1. wurtzite BeO [P63mc], Ni on Be's site: r2SCAN shortest Ni–O bond length, q = +2 1.80 Å, magnitude of the Ni displacement from its lattice site for defect charge +2 0.27 Å, shortest Ni–O bond length, q = +1 1.80 Å, magnitude of the Ni displacement from its lattice site for defect charge +1 0.05 Å, shortest Ni–O bond length, q = 0 1.87 Å, magnitude of the Ni displacement from its lattice site for defect charge 0 0.12 Å